DFT results

Ga2AuAgSe4 in I-4, tetragonal (+2.25% uniaxial strain along [100]) was studied in SevenNet-l3i5 (machine-learned potential), where its energy relative to the unstrained cell equals 1.093 meV/atom and its uniaxial stress, positive in tension equals 0.654 GPa.
Within MACE-MPA-0 (machine-learned potential), Li2SnF6 in P321 (+2% biaxial strain in the (10-10) plane) is found to have an energy relative to the unstrained cell of 1.446 meV/atom and a mean in-plane stress, positive in tension of 0.587 GPa.
HfZrTi2O8 in Cm (-2.4% biaxial strain in the (001) plane, other dimensions held) was studied in SevenNet-l3i5 (machine-learned potential), where its energy relative to the unstrained cell equals 16.17 meV/atom and its mean in-plane stress, positive in tension equals -8.608 GPa.
SnTeS4 in P2/m (+3% shear strain between [100] and [010]) was studied in rev-vdW-DF2, where its energy relative to the unstrained cell equals 0.697 meV/atom and its shear stress equals 0.314 GPa.
Within MACE-MPA-0 (machine-learned potential), anhydrous copper nitroprusside (CuFeC5N6O) (+1.6% biaxial strain in the (110) plane) is found to have an energy relative to the unstrained cell of 1.605 meV/atom and a mean in-plane stress, positive in tension of 0.760 GPa.
NiPt2Fe in P4/mmm, tetragonal (+1.5% biaxial strain in the (001) plane) was studied in PET-OMat-S (machine-learned potential), where its energy relative to the unstrained cell equals 4.269 meV/atom and its mean in-plane stress, positive in tension equals 3.219 GPa.
Within PET-MAD-S 1.6 (machine-learned potential), Cr10W in C2/m, monoclinic (+1% biaxial strain in the (010) plane, other dimensions held) is found to have an energy relative to the unstrained cell of 3.397 meV/atom and a mean in-plane stress, positive in tension of 4.523 GPa.
Sc2SeTe2 in R-3m, rhombohedral (+2.4% biaxial strain in the (0001) plane, other dimensions held) was studied in r2SCAN+rVV10, where its energy relative to the unstrained cell equals 10.21 meV/atom and its mean in-plane stress, positive in tension equals 2.359 GPa.